Relaxed structures from a DFT study of the Al vacancy at the perfect basal screw dislocation in AlN (P63mc)

They can include metastable forms and reference structures, such as a clean host or a free molecule. Learned potentials proposed many of the starting structures, and made any amorphous part.

The defect in the dipole's cell (Al287N288, charge -1), relaxed in r2SCAN:
575
Lattice="16.2484 -14.9327 1.5532 16.1962 14.9327 -1.5536 0 0 12.4276" pbc="T T T"
N 22.715 7.205 -0.618
Al 10.129 7.758 -0.639
Al 22.712 5.312 -0.524
N 11.924 7.167 -0.459
Al 20.922 7.783 -0.466
Al 11.917 10.261 -0.467
N 20.919 4.713 -0.377
Al 11.938 5.277 -0.408
N 17.322 7.18 -0.372
Al 15.528 7.77 -0.371
N 15.536 9.661 -0.368
N 20.931 9.679 -0.446
Al 17.326 10.258 -0.353
Al 20.909 2.809 -0.251
N 15.53 4.685 -0.3
Al 17.321 5.286 -0.309
N 17.333 12.152 -0.275
N 11.923 2.184 -0.184
N 17.309 2.199 -0.16
Al 15.521 2.789 -0.161
Al 15.539 12.746 -0.245
Al 17.333 0.3 0.027
Al 30.892 0.305 -0.024
N 15.55 -0.3 0.082
N 20.951 -0.282 0.069
Al 11.956 0.283 0.144
Al 22.755 0.324 0.106
Al 15.556 -2.199 0.236
N 3.78 2.203 0.192
Al 20.948 -2.183 0.284
N 10.2 -0.315 0.348
Al 29.084 2.807 0.293
N 11.961 -2.807 0.354
Al 22.748 -4.668 0.537
N 22.724 -2.77 0.45
Al 10.177 -2.201 0.51
Al 7.44 2.786 0.509
N 25.408 2.285 0.553
N 7.436 4.681 0.561
N 10.159 -5.272 0.656
Al 25.436 5.263 0.734
N 26.383 -5.289 0.873
Al 9.221 5.271 0.927
N 9.209 7.167 0.903
Al 23.637 7.774 0.914
Al 6.532 -4.667 0.953
N 6.523 -2.767 0.975
N 23.629 4.719 1.011
Al 26.369 -2.097 1.084
Al 23.669 2.807 1.063
N 20.016 7.193 1.1
Al 12.835 7.762 1.097
N 12.846 9.648 1.082
Al 20.023 10.259 1.125
N 28.158 -2.777 1.216
Al 4.733 -2.195 1.185
N 9.177 2.181 1.218
N 12.843 4.68 1.173
Al 14.633 5.278 1.239
Al 20.01 5.299 1.173
N 14.63 7.171 1.182
Al 18.221 7.773 1.176
N 18.23 9.667 1.191
Al 14.635 10.249 1.188
Al 6.487 0.324 1.313
N 19.98 2.209 1.323
N 18.218 4.698 1.251
N 14.653 12.137 1.286
Al 18.233 12.743 1.288
N 4.728 -0.298 1.387
N 14.62 2.189 1.41
Al 12.833 2.788 1.355
Al 18.201 2.801 1.372
N 31.825 -0.29 1.485
Al 1.147 0.308 1.489
N 18.217 -0.296 1.6
Al 14.645 0.289 1.621
Al 19.991 0.312 1.559
Al 28.252 0.335 1.597
N 14.674 -12.724 1.737
Al 18.246 -12.131 1.722
N 12.869 -0.31 1.713
N 14.656 -2.795 1.81
N 20.027 -2.793 1.834
Al 18.242 -2.196 1.774
N 23.642 -0.299 1.764
N 28.174 2.223 1.843
Al 4.685 2.807 1.785
N 18.257 -10.234 1.855
Al 14.668 -9.649 1.898
Al 20.049 -9.642 1.921
N 14.661 -7.753 1.934
Al 18.253 -7.164 1.92
N 18.25 -5.271 1.891
Al 14.657 -4.691 1.913
Al 20.047 -4.686 1.934
Al 12.864 -2.207 1.877
Al 9.223 0.269 1.894
N 6.441 2.178 1.937
N 12.88 -10.23 1.999
N 20.047 -7.752 1.987
Al 12.862 -7.175 2.032
N 12.865 -5.28 2.021
Al 23.639 -2.193 2.027
N 23.65 -5.297 2.119
N 9.236 -2.781 2.112
N 26.579 -0.348 2.051
Al 26.349 2.727 2.099
Al 6.503 5.265 2.104
N 9.229 -7.755 2.242
Al 23.657 -7.185 2.186
Al 9.246 -4.683 2.223
N 26.363 4.663 2.25
Al 25.442 -4.718 2.391
N 7.449 -5.254 2.484
N 25.386 -2.856 2.475
Al 7.456 -2.19 2.516
N 10.153 4.678 2.529
N 22.715 7.189 2.487
Al 10.131 7.759 2.471
Al 22.712 5.288 2.566
N 11.928 7.171 2.646
Al 20.924 7.776 2.64
Al 11.954 10.211 2.641
N 3.827 -2.779 2.739
N 7.506 -0.293 2.721
N 22.636 2.199 2.691
N 20.909 4.716 2.727
Al 11.939 5.278 2.699
N 17.324 7.179 2.736
Al 15.529 7.764 2.737
N 15.539 9.654 2.74
N 20.933 9.674 2.662
Al 29.111 -2.183 2.803
Al 10.149 2.794 2.759
Al 20.882 2.822 2.837
N 15.53 4.683 2.807
Al 17.32 5.286 2.799
Al 17.329 10.254 2.754
N 17.341 12.147 2.832
N 11.924 2.184 2.924
N 17.306 2.197 2.95
Al 15.519 2.788 2.947
Al 15.549 12.739 2.86
N 2.05 -0.291 3.014
N 29.233 -0.301 3.044
Al 3.823 0.313 2.991
Al 17.323 0.297 3.14
Al 22.551 0.311 3.11
Al 25.086 0.299 3.146
Al 30.952 0.309 3.076
N 15.542 -0.301 3.192
N 20.826 -0.313 3.154
N 17.358 -12.726 3.26
Al 15.567 -12.131 3.303
N 17.341 -2.788 3.342
Al 15.55 -2.2 3.345
Al 11.956 0.283 3.252
N 3.784 2.204 3.302
N 15.568 -10.236 3.437
Al 17.358 -9.646 3.419
Al 17.351 -4.684 3.437
Al 20.922 -2.212 3.39
Al 29.057 2.775 3.415
N 20.954 -10.23 3.476
N 17.354 -7.752 3.471
Al 15.557 -7.171 3.487
N 15.557 -5.276 3.469
N 20.946 -5.281 3.51
N 11.96 -2.807 3.464
N 10.201 -0.315 3.456
Al 11.951 -9.678 3.586
N 11.947 -7.771 3.594
Al 20.953 -7.172 3.556
Al 11.956 -4.702 3.58
Al 22.742 -4.687 3.645
N 22.699 -2.805 3.562
Al 10.176 -2.2 3.617
Al 7.442 2.787 3.618
N 22.746 -7.773 3.723
N 26.625 -0.531 3.705
N 25.349 2.163 3.681
N 7.439 4.682 3.67
Al 10.15 -7.184 3.772
N 10.159 -5.278 3.765
Al 25.432 5.236 3.824
N 26.39 -5.279 3.978
Al 26.414 -2.344 4.023
Al 9.224 5.273 4.035
N 9.214 7.169 4.012
Al 23.638 7.765 4.014
Al 6.532 -4.67 4.059
N 6.524 -2.77 4.083
N 23.625 4.69 4.108
Al 23.603 2.785 4.159
N 20.015 7.192 4.208
Al 12.84 7.749 4.213
N 12.856 9.627 4.203
Al 20.023 10.258 4.232
N 28.221 -2.849 4.312
Al 4.734 -2.197 4.294
N 9.178 2.181 4.326
N 12.843 4.682 4.282
Al 14.635 5.274 4.348
Al 20.009 5.299 4.281
N 14.635 7.165 4.291
Al 18.221 7.773 4.284
N 18.229 9.666 4.301
Al 14.64 10.241 4.297
Al 6.488 0.324 4.422
N 19.984 2.206 4.431
N 18.218 4.697 4.359
N 14.662 12.129 4.391
Al 18.232 12.741 4.398
N 4.73 -0.299 4.497
N 14.621 2.191 4.521
Al 12.834 2.789 4.464
Al 18.202 2.8 4.481
N 23.643 -0.273 4.61
N 31.844 -0.298 4.597
Al 28.189 0.228 4.565
Al 1.158 0.307 4.601
N 18.206 -0.298 4.719
Al 14.645 0.29 4.733
Al 19.974 0.309 4.681
N 14.672 -12.722 4.848
Al 18.251 -12.13 4.833
N 12.869 -0.309 4.822
N 14.654 -2.797 4.921
Al 18.237 -2.197 4.886
N 28.098 2.135 4.946
Al 4.688 2.809 4.894
N 18.259 -10.233 4.965
Al 14.657 -9.662 5.009
Al 20.05 -9.64 5.031
N 14.652 -7.764 5.043
Al 18.253 -7.164 5.03
N 18.25 -5.271 5.001
Al 14.654 -4.694 5.022
Al 20.046 -4.684 5.045
N 20.022 -2.791 4.954
Al 12.863 -2.206 4.985
Al 9.225 0.27 5.002
N 6.443 2.178 5.045
N 12.867 -10.261 5.12
N 20.048 -7.75 5.1
Al 12.852 -7.189 5.137
N 12.862 -5.291 5.127
Al 23.69 -2.16 5.073
N 23.67 -5.283 5.227
N 9.236 -2.782 5.219
Al 26.303 2.691 5.243
Al 6.507 5.272 5.213
N 9.23 -7.78 5.346
Al 23.666 -7.176 5.296
Al 9.246 -4.683 5.328
N 26.337 4.619 5.355
Al 25.46 -4.686 5.508
N 7.451 -5.262 5.588
N 25.449 -2.791 5.55
Al 7.456 -2.19 5.624
N 10.152 4.679 5.638
N 22.716 7.189 5.588
Al 10.13 7.77 5.581
Al 22.711 5.292 5.663
Al 20.924 7.777 5.746
Al 11.949 10.221 5.747
N 3.826 -2.78 5.847
N 7.507 -0.293 5.829
N 22.668 2.217 5.802
N 20.913 4.711 5.832
Al 11.938 5.279 5.809
N 11.925 7.171 5.758
N 17.325 7.178 5.845
Al 15.529 7.764 5.847
N 20.933 9.674 5.77
Al 29.116 -2.215 5.902
Al 10.149 2.795 5.867
Al 20.891 2.813 5.943
N 15.532 4.683 5.917
Al 17.322 5.284 5.909
N 15.537 9.655 5.854
Al 17.326 10.256 5.863
N 17.333 12.151 5.941
N 11.924 2.186 6.033
Al 15.538 12.74 5.968
N 2.049 -0.294 6.129
N 29.17 -0.326 6.08
Al 3.822 0.313 6.102
Al 22.681 0.325 6.098
N 17.312 2.198 6.061
Al 15.523 2.788 6.058
N 20.916 -0.291 6.232
Al 30.909 0.294 6.15
N 15.546 -0.3 6.305
Al 17.328 0.299 6.258
N 17.357 -12.727 6.368
Al 15.563 -12.135 6.411
Al 11.957 0.285 6.361
N 3.784 2.204 6.408
N 15.567 -10.24 6.545
Al 17.356 -9.646 6.527
Al 17.351 -4.682 6.546
N 17.343 -2.786 6.455
Al 15.552 -2.199 6.455
Al 20.958 -2.192 6.483
Al 29.029 2.767 6.504
N 20.958 -10.228 6.584
N 17.352 -7.751 6.58
Al 15.554 -7.174 6.592
N 15.558 -5.278 6.576
N 20.963 -5.267 6.616
N 11.96 -2.808 6.57
N 22.749 -2.767 6.645
N 10.202 -0.314 6.563
Al 11.931 -9.689 6.689
N 11.936 -7.782 6.701
Al 20.961 -7.162 6.664
Al 11.954 -4.702 6.684
Al 22.759 -4.662 6.743
Al 10.177 -2.199 6.724
Al 7.442 2.789 6.725
N 22.753 -7.763 6.832
N 7.439 4.684 6.777
Al 10.145 -7.185 6.874
N 10.157 -5.281 6.869
N 25.335 2.256 6.943
Al 25.43 5.242 6.937
N 26.387 -5.267 7.09
N 26.648 -0.437 7.131
Al 9.223 5.278 7.142
N 9.213 7.175 7.119
Al 23.638 7.766 7.119
Al 6.533 -4.672 7.164
N 6.523 -2.771 7.189
Al 26.441 -2.23 7.154
Al 25.186 0.451 7.238
N 23.613 4.729 7.221
Al 23.564 2.85 7.303
N 20.017 7.192 7.315
Al 12.836 7.757 7.323
N 12.847 9.637 7.315
Al 20.02 10.26 7.339
N 28.225 -2.845 7.413
Al 4.733 -2.197 7.401
N 9.177 2.181 7.433
N 12.843 4.684 7.39
Al 20.014 5.297 7.388
N 14.631 7.168 7.4
Al 18.221 7.774 7.392
N 18.227 9.668 7.409
Al 14.63 10.25 7.407
Al 6.486 0.325 7.53
N 20.005 2.208 7.54
N 18.224 4.696 7.467
Al 14.635 5.276 7.456
N 14.644 12.142 7.502
Al 18.224 12.744 7.505
N 4.729 -0.3 7.606
N 14.622 2.192 7.629
Al 12.835 2.791 7.572
Al 18.216 2.797 7.59
N 31.801 -0.294 7.695
Al 1.132 0.304 7.704
Al 28.214 0.268 7.672
N 18.249 -0.291 7.821
N 23.595 -0.27 7.755
Al 14.648 0.292 7.843
Al 20.039 0.31 7.778
N 14.644 -12.733 7.942
Al 18.251 -12.13 7.939
N 12.871 -0.309 7.93
N 14.655 -2.795 8.028
Al 18.257 -2.191 7.989
Al 4.686 2.809 8
N 18.262 -10.233 8.07
Al 14.649 -9.663 8.11
Al 20.052 -9.637 8.137
N 14.649 -7.764 8.148
Al 18.257 -7.16 8.135
N 18.26 -5.264 8.106
Al 14.654 -4.692 8.127
Al 20.058 -4.672 8.15
N 20.05 -2.775 8.052
Al 12.864 -2.205 8.091
Al 9.223 0.27 8.108
N 28.116 2.184 8.068
N 12.855 -10.264 8.212
N 20.052 -7.745 8.204
Al 12.851 -7.185 8.237
N 12.862 -5.288 8.229
Al 23.698 -2.176 8.204
N 6.441 2.178 8.151
N 23.678 -5.256 8.334
N 9.236 -2.781 8.324
Al 6.507 5.276 8.316
N 9.233 -7.777 8.449
Al 23.67 -7.157 8.404
Al 9.245 -4.681 8.432
Al 26.341 2.775 8.46
N 26.348 4.678 8.482
Al 25.474 -4.648 8.626
N 7.452 -5.261 8.694
N 25.465 -2.748 8.687
Al 7.455 -2.189 8.729
N 10.152 4.679 8.742
N 22.714 7.205 8.699
Al 10.126 7.778 8.689
Al 22.707 5.316 8.785
N 7.506 -0.293 8.935
N 22.686 2.234 8.936
N 20.917 4.714 8.943
Al 11.936 5.283 8.916
N 11.921 7.176 8.867
Al 20.921 7.783 8.853
N 20.931 9.678 8.875
Al 11.935 10.244 8.855
N 3.821 -2.777 8.954
Al 29.091 -2.2 9.011
Al 10.148 2.795 8.972
N 15.534 4.684 9.024
Al 17.324 5.285 9.015
N 17.323 7.18 8.951
Al 15.527 7.77 8.954
N 15.531 9.663 8.962
Al 17.322 10.259 8.971
N 11.923 2.184 9.138
Al 20.901 2.814 9.064
N 17.323 12.155 9.05
Al 15.524 12.745 9.08
N 2.032 -0.291 9.232
N 29.123 -0.302 9.227
Al 3.811 0.312 9.206
N 17.319 2.198 9.166
Al 15.528 2.788 9.164
Al 22.728 0.348 9.312
Al 30.885 0.298 9.269
N 15.56 -0.298 9.408
N 20.953 -0.279 9.358
Al 17.349 0.299 9.358
N 17.348 -12.729 9.468
Al 15.554 -12.139 9.505
Al 11.956 0.284 9.466
N 3.779 2.203 9.512
N 15.564 -10.241 9.643
Al 17.355 -9.646 9.628
Al 17.356 -4.678 9.649
N 17.353 -2.781 9.556
Al 15.559 -2.197 9.558
Al 20.966 -2.179 9.597
Al 29.066 2.802 9.607
N 20.958 -10.227 9.689
N 17.354 -7.75 9.682
Al 15.557 -7.169 9.693
N 15.562 -5.273 9.679
N 20.966 -5.261 9.723
N 11.96 -2.805 9.675
N 10.201 -0.315 9.669
Al 11.946 -9.665 9.794
N 11.943 -7.764 9.805
Al 20.962 -7.158 9.77
Al 11.956 -4.698 9.788
N 22.754 -2.755 9.766
Al 10.176 -2.199 9.83
Al 7.44 2.787 9.829
N 22.754 -7.759 9.934
Al 22.762 -4.655 9.858
N 7.437 4.68 9.881
Al 10.149 -7.172 9.977
N 10.159 -5.272 9.972
Al 25.432 5.302 10.048
N 25.369 2.263 10.084
N 26.379 -5.258 10.204
Al 9.22 5.274 10.246
N 9.208 7.168 10.222
Al 23.633 7.782 10.232
Al 6.532 -4.669 10.27
N 6.522 -2.768 10.294
N 23.625 4.752 10.333
Al 26.417 -2.153 10.353
Al 23.597 2.874 10.428
N 20.017 7.193 10.422
Al 12.831 7.769 10.429
N 12.836 9.655 10.423
Al 20.021 10.262 10.445
N 28.2 -2.818 10.524
Al 4.732 -2.196 10.506
N 9.176 2.181 10.539
N 12.842 4.681 10.494
Al 20.015 5.298 10.499
N 14.626 7.173 10.504
Al 18.222 7.775 10.497
N 18.229 9.669 10.512
Al 14.622 10.26 10.515
Al 6.485 0.325 10.634
N 18.224 4.696 10.574
Al 14.632 5.279 10.56
N 14.623 12.156 10.616
Al 18.228 12.745 10.609
N 4.726 -0.299 10.708
N 14.621 2.19 10.731
N 20.006 2.21 10.652
Al 12.834 2.788 10.675
Al 18.218 2.797 10.698
N 26.606 -0.409 10.796
N 31.784 -0.289 10.811
Al 1.123 0.305 10.812
Al 28.225 0.326 10.846
N 18.259 -0.288 10.93
Al 14.648 0.29 10.943
Al 20.056 0.313 10.898
N 14.659 -12.729 11.049
Al 18.244 -12.132 11.042
N 12.871 -0.309 11.034
N 23.608 -0.26 10.962
Al 25.229 0.624 11.019
N 14.657 -2.793 11.13
Al 18.257 -2.188 11.095
Al 4.683 2.807 11.104
N 18.258 -10.234 11.174
Al 14.665 -9.649 11.213
Al 20.049 -9.639 11.24
Al 18.256 -7.16 11.239
N 18.259 -5.265 11.21
Al 14.658 -4.688 11.231
N 20.048 -2.773 11.157
Al 12.865 -2.206 11.197
Al 9.222 0.269 11.214
N 28.161 2.246 11.165
N 12.876 -10.231 11.312
N 14.659 -7.753 11.252
N 20.05 -7.747 11.307
Al 12.861 -7.17 11.341
N 12.865 -5.277 11.333
Al 20.056 -4.671 11.256
Al 23.686 -2.165 11.343
N 6.439 2.178 11.257
N 23.672 -5.263 11.445
N 9.236 -2.781 11.431
Al 6.503 5.267 11.42
Al 23.667 -7.162 11.511
Al 9.246 -4.683 11.542
Al 26.402 2.907 11.533
N 9.229 -7.736 11.553
N 26.384 4.777 11.565
Al 25.465 -4.648 11.745
N 7.448 -5.25 11.803
Al 7.455 -2.19 11.836
N 10.151 4.678 11.849
N 25.435 -2.756 11.852
N 7.505 -0.293 12.041
N 22.679 2.211 12.041
N 3.823 -2.776 12.059
Al 29.065 -2.172 12.125
Al 10.148 2.794 12.078
N 2.04 -0.29 12.332
Al 3.816 0.312 12.31
N 29.112 -0.273 12.399
N 17.35 -12.729 12.576
Al 15.561 -12.136 12.615
Al 17.357 -9.645 12.736
N 17.347 -2.785 12.657
N 15.567 -10.237 12.752
N 20.954 -10.23 12.794
N 17.355 -7.75 12.788
Al 15.559 -7.166 12.803
N 15.56 -5.272 12.786
N 20.956 -5.272 12.827
Al 17.354 -4.681 12.755
Al 11.98 -9.628 12.898
N 11.96 -7.737 12.91
Al 20.957 -7.167 12.874
Al 11.958 -4.702 12.898
N 22.748 -7.771 13.036
Al 10.153 -7.176 13.093
